Calculated properties

Task: estimate the DFT-r2SCAN result for an O atom (neighbours Ga at 1.83 Å (which has 4 O), Zn at 1.94 Å (4 O), In at 2.06 Å (4 O); 2.85 Å from the defect) at an O vacancy (charge +1; the missing O was bonded to 1 In, 1 Ga and 1 Zn; nearest metals In at 1.7 Å, Zn at 1.9 Å, Ga at 2.7 Å, Zn at 2.9 Å and Zn at 3.6 Å) in amorphous InGaZnO4 of low density (4.75 g/cm³) (remark: a learned potential made the glass; this form is never the stable one in HSE06).
Answer: site-projected s spin magnetisation (PAW sphere) 0.005 electrons and atomic p spin population (PAW sphere) 0.040 electrons